First-principles data

C₈H₂Cl₂N₂O₂ [Pnma, orthorhombic]
functional: r2SCAN+rVV10
mean Bader charge (C): 0.50 e
mean Bader charge (H): 0.66 e
mean Bader charge (O): -1.22 e
mean Bader charge (N): -1.30 e
mean Bader charge (Cl): -0.16 e

CoOF₃ [C2/m, monoclinic]
functional: r2SCAN+U+rVV10
elastic constant (C46): 5.0 GPa

C₆H₄O₂NCl (chloronitrobenzene) [P1̄, triclinic]
functional: r2SCAN+rVV10
electron mass (at 16° from [10−1]): 1.5 m_e
electron mass (at 24° from [1−11]): 3.6 m_e
electron mass (at 15° from b): 12 m_e

Zr2TiPtN [P4/mmm]
functional: r2SCAN meta-GGA
colour CIELAB (L*): 75
colour CIELAB (a*): 0.00
colour CIELAB (b*): 2
colour CIELAB (C*): 2

Rb₄AuI₂Br [P2/m, monoclinic]
functional: r2SCAN+rVV10
energy above hull: 35 meV/atom
cohesive energy: 2.82 eV/atom
density: 4.09 g/cm³
formation energy with spin-orbit coupling: -1.357 eV/atom

ScNb3In2C2 [P3m1]
functional: r2SCAN meta-GGA
volume: 16.3 Å³ per atom

KLi₂TiCl₆ [P1̄, triclinic]
functional: r2SCAN+U+rVV10
magnetisation: 0.047 T

Y₄Mg₂C [Cmmm, orthorhombic]
functional: r2SCAN meta-GGA
absorption of a small sphere in water (400 to 700 nm): 21 μm²/μm³
absorption of a small sphere in water (700 to 1350 nm): 6.1 μm²/μm³

TiSeS [R3m, rhombohedral]
functional: r2SCAN+rVV10
states at the Fermi level per eV per atom of its element (Ti 3d): 0.25
states at the Fermi level per eV per atom of its element (Se 4p): 0.061
states at the Fermi level per eV per atom of its element (S 3p): 0.061

Ba₃PoSe₂ [P3̄m1, trigonal]
functional: HSE06 hybrid DFT
computed least direct gap: 2.47 eV
computed band gap with spin-orbit coupling: 1.41 eV
computed least direct gap with spin-orbit coupling: 2.03 eV

Na₂LaInI₆ [R3, rhombohedral]
functional: r2SCAN+rVV10
mean Bader basin volume (Na): 10.2 Å³
mean Bader basin volume (La): 23.4 Å³
mean Bader basin volume (In): 32.2 Å³
mean Bader basin volume (I): 55.3 Å³

Li₂Ba₆Pb₃(P₄O₁₃)₂(P₂O₇)₂ [P1̄, triclinic]
functional: r2SCAN meta-GGA
nearest neighbours (P–O): 1.49 Å
nearest neighbours (Li–O): 1.93 Å
nearest neighbours (Pb–O): 2.42 Å
nearest neighbours (Ba–O): 2.65 Å